r²SCAN predicts that a neutral missing Ga atom in SrAuZnGa₂ [I-4m2] (25-atom cell, μ_i = μ_i(pure element)) has a formation energy of 1.21 eV.
RPA@r²SCAN gives HfTa₃ [P4/mmm] an energy of mixing from Ta and Hf in the Im-3m structure of 61.46 meV/atom.
PBEsol predicts that Si at the Au position in TiAu₂ [I4/mmm] (substitution level 1/18) has a density of states within about 0.4 eV of the Fermi level of 0.710 states/eV per atom.
PBEsol predicts that a neutral Ga vacancy (site 2 of 4) in In3Ga4AlN8 [R3m] (48-atom cell, from the pure elements) has a formation energy of 7.16 eV.
r²SCAN+D3(BJ) predicts that a 2D slab of GeSeTe [Pmm2] (5 monolayers) (remark: doubtful) has a work function of 4.61 eV.
MS0 gives vanadium at the Ga position in InGaS₃ [P6₁] (substitution level 1/6) a net spin moment of the cell of 2 μB and a largest spin moment on one atom of 1.825 μB.
r²SCAN predicts that a neutral C vacancy (site 1 of 3) in TaNb4C5 [R-3m] (40-atom cell) has a density of states within about 0.4 eV of the Fermi level of 0.362 states/eV per atom.
LDA predicts that a 2D slab of ordered GaTe₀.₅S₀.₅ [C2/m] (1-layer) has an ionization potential of 5.63 eV.
PET-OMat-S (machine-learned potential) predicts that Ta2RuPt [C2/m] has a lowest optical phonon at the zone centre (negative if imaginary) of 49.79 cm⁻¹.
MACE-MPA-0 (machine-learned potential) gives the (001) surface of Ni8SnAs2 [P-1] (12.0 Å film) a surface energy of 1.52 J/m².
HSE06 gives the (010) surface plane of Cd₂HgTe₃ [Cc] (film thickness 6.9 Å) a theoretical smallest direct gap of 1.950 eV.
PBEsol gives CuAg₃In₄Te₈ [R3m] a formation energy of -0.17 eV per atom.
DD-PBE0 predicts that Te at the S position (site 2 of 3) in Pb₆S₅Se [P-3m1] (substitution level 1/15) has a theoretical widest gap near the Fermi level of 0.714 eV and a theoretical gap between filled and empty levels of 0.714 eV.
PBEsol gives a neutral Te-on-Zn antisite in Cd3ZnSe2Te2 [Amm2] (32-atom cell, from the pure elements) a formation energy of 2.46 eV.
r²SCAN+D3(BJ) predicts that the (0001) surface of Fr2RbSb [P63/mmc] (6.0 Å film) has an electron affinity of 1.42 eV.
OFR2 predicts that a neutral He interstitial in Ca₅Ge₃ [I4/mcm] (supercell size: 32 atoms) (remark: doubtful: the average over energy may be far from the value at the Fermi level itself, and can even change the other way) has a density of states within about 0.4 eV of the Fermi level of 0.454 states/eV per atom.